First-principles data

ScNbO4 in I41/amd
functional: LAK
remark: doubtful: it includes the strain energy of another functional's geometry
formation energy: -3.2 eV/atom

lead metastannate in R$\bar{3}$c
functional: MACE-MPA-0 (machine-learned potential)
formation energy: -1.5 eV/atom

ordered ZnS$_{0.5}$Se$_{0.5}$ in Cm
functional: PET-OMat-S (machine-learned potential)
formation energy: -0.8 eV/atom

Ga4B2As3Sb3 in P3m1
functional: r2SCAN meta-GGA
formation energy: 0.1 eV/atom